Simulation summary

With GGA-PBEsol, we obtain for the (11-20) surface of hexagonal Zr4AlPb (P-6m2) (10.0 Å slab) an electronic density of states near the Fermi level (within about 0.2 eV) of 0.953 states/eV per atom.

With GGA-PBE, we obtain for a (10-10)-oriented film of SnCu (roughly 11 Å in thickness, outermost Sn sites occupied by Pd) (remark: doubtful) an electronic density of states near the Fermi level (within about 0.2 eV) of 0.382 states/eV per atom.

Calculations on the (110) surface of HfTiN2 (P4/mmm) (8.8 Å film) with GGA-PBE yield an electronic density of states near the Fermi level (within about 0.2 eV) of 0.524 states/eV per atom.

With RPBE, we obtain for the (10-10) surface of hcp cobalt (P63/mmc) (6.4 Å slab) an electronic density of states near the Fermi level (within about 0.2 eV) of 0.928 states/eV per atom, a spin polarization near the Fermi level of -70.32 % and a maximum local spin moment of 1.791 μB.